DFT results

Crystal; Space group; Functional; Remark; Result
LaRhBi2; No. 139; r2SCAN+rVV10; -; electronic DOS at the Fermi energy 0.65 per eV per atom
Ag(NH3)Br; No. 11; r2SCAN+rVV10; -; "effective mass of electrons at an angle of 4° to [10−1] 0.26 mₑ; effective mass of electrons at an angle of 23° to [101] 0.46 mₑ; b-axis electron effective mass 0.66 mₑ"
La2Ag4Al5; No. 71; r²SCAN; -; "optical dielectric constant (real part, 633 nm) -1.3; ε_2 at 633 nm 22"
MgZr2Cu2; No. 127; r²SCAN; -; "single-crystal elastic constant C11 149 GPa; single-crystal elastic constant C12 74.7 GPa; single-crystal elastic constant C13 97.0 GPa; single-crystal elastic constant C33 117 GPa; single-crystal elastic constant C44 43.7 GPa; single-crystal elastic constant C66 60.6 GPa"
LaIrSn3; No. 31; r²SCAN; -; "optical dielectric constant (real part, 633 nm) 6.5; ε_2 at 633 nm 21"
YMgIn2; No. 123; r²SCAN; -; B_0 59 GPa
Y3CuIn3Ge2; No. 189; r²SCAN; -; "L* 77; CIELAB a* (+ red, − green) 0.00; yellowness (b*) -5; chroma (C*_ab) 5"
FrLiCdS2; No. 119; r2SCAN+rVV10; -; mean atomic volume 25.9 Å³/atom
C36H38N4O2; C2; r2SCAN+rVV10; -; "hole effective mass along b 17 mₑ; hole eff. mass (3° from c) 25 mₑ"
Hf6Zn5Al; No. 71; r²SCAN; -; enthalpy of formation -0.24 eV per atom
MnFe3B4; Pm; r²SCAN; -; "relative change in magnetic moment per unit volumetric strain, (dM/M)/(dV/V) 1.61; modulus of hydrostatic compression 212 GPa"
Ti3Cu4Al2; No. 164; r²SCAN; -; "relative change in magnetic moment per unit volumetric strain, (dM/M)/(dV/V) 0.61; modulus of hydrostatic compression 139 GPa"
FeNiAl2; No. 123; r²SCAN; -; "imaginary part of the interband dielectric function at 0.5 eV 40; imaginary part of the interband dielectric function at 0.75 eV 30; imaginary part of the interband dielectric function at 1 eV 26; imaginary part of the interband dielectric function at 1.25 eV 24; imaginary part of the interband dielectric function at 1.5 eV 23; imaginary part of the interband dielectric function at 2 eV 18"
SrPb2O2Se; No. 11; r²SCAN; -; mean atomic volume 23.5 Å³/atom
MgCrF4; C2/c; r2SCAN+U; -; "Curie temperature 4.0 K; mean-field ordering temperature 6.7 K; paramagnetic Curie–Weiss temperature 6.7 K; magnon band width 1.7 meV; spin-wave stiffness constant D 1.6 meV Å²; exchange stiffness 0.04 pJ/m"
CaBr2·2H2O; No. 12; r2SCAN+rVV10; -; "shortest O–H bond length 0.97 angstrom; shortest Ca–O bond length 2.30 angstrom; shortest H–Br bond length 2.37 angstrom"
RbBeRhSe3; No. 63; r2SCAN with spin–orbit coupling; -; r2SCAN-calculated gap including spin-orbit effects 0.62 eV
Mg4Pt2In5; P2/m; r²SCAN; -; "average Bader volume per Mg atom 6.4 Å3; average Bader volume per Pt atom 29.6 Å3; average Bader volume per In atom 29.2 Å3"
ThCr2Si2-type TlCo2Se2; -; r2SCAN shifted to the HSE06 gap; -; "long-wavelength refractive index 3.73; optical dielectric constant 13.9; real part of the complex refractive index at 589 nm 3.87; optical anisotropy Δn in the long-wavelength limit 0.288; Δn at 589 nm 0.600; direct optical absorption onset E_onset at 1 μm⁻¹ 1.10 eV"
La2Pt4AuSn3; No. 115; r²SCAN; -; ρ 11.9 g/cc
Ti3CoZn2; No. 123; r²SCAN; -; "resistivity–mean free path product along the worst axis 30.8 ×10⁻¹⁶ Ω m²; spin polarisation of the current 35 %"
CuIr2O6; No. 150; r²SCAN; -; "single-crystal elastic constant C11 396 GPa; single-crystal elastic constant C12 197 GPa; single-crystal elastic constant C13 203 GPa; single-crystal elastic constant C33 285 GPa; single-crystal elastic constant C44 156 GPa; single-crystal elastic constant C14 -2.9 GPa"
TiNbO4; No. 8; r2SCAN+U; -; magnetization M 0.00 μB/atom
Ca2MgNi4As3; P-4m2; r²SCAN; -; "shortest Ni–As bond length 2.30 angstrom; shortest Mg–Ni bond length 2.47 angstrom; shortest Ca–As bond length 3.05 angstrom"
KLiTiO3; No. 63; HSE; -; computed band-gap energy 5.17 eV
Cs2Pt3O8; No. 12; r²SCAN; -; "zz component of the Cs electric-field-gradient tensor in its principal axis system -20.1 ×10²¹ V/m²; η of the EFG at Cs 0.17; absolute value of eQV_zz/h at the cesium nucleus 1.67 MHz; highest Cs NQR frequency 0.357 MHz"
Tl3TeO3F3; R3m; r²SCAN; -; m_e* 0.83 mₑ
Pt2Sc2O7; Fd-3m; HSE; -; "computed minimum direct energy gap 4.06 eV; computed band gap with SOC 3.49 eV; computed lowest direct energy gap with spin–orbit effects 3.85 eV"
C8H7O9Tb; No. 2; r2SCAN+rVV10; 4f levels left out; "slope of E_g versus pressure -40.1 meV/GPa; computed derivative of the band gap with respect to ln V 1.59 eV; computed V(∂E_g^dir/∂V) 1.76 eV; modulus of hydrostatic compression 39.5 GPa"
zirconium monogermanide; No. 225; r²SCAN; -; "imaginary part of the interband dielectric function at 0.5 eV 45; imaginary part of the interband dielectric function at 0.75 eV 34; imaginary part of the interband dielectric function at 1 eV 28; imaginary part of the interband dielectric function at 1.25 eV 25; imaginary part of the interband dielectric function at 1.5 eV 23; imaginary part of the interband dielectric function at 2 eV 20"
Cu2FeInSe4; No. 121; r²SCAN; -; mean atomic volume 22.9 Å³/atom
C9H18N4O6; No. 1; r2SCAN+rVV10; -; "conduction-band effective mass at 4° to the b direction 3.6 mₑ; electron mass 10° off the ab-plane normal 28 mₑ"